Simulation summary

We ran HSE06@PBE on the (11$\bar{2}$0) surface of AlGa$_{2}$As$_{3}$ (P3m1) (4.1 Å slab) and found that its conduction band minimum below the vacuum level is 3.36 eV.